{"formula": "tetragonal Nb₄Sn₃(101) slab", "sg": "I4/mmm", "case": "film 7.0 angstroms in thickness", "xc": "HISS", "remark": "doubtful: it includes the strain energy of another functional's geometry", "surface energy γ [J m-2]": 1.9}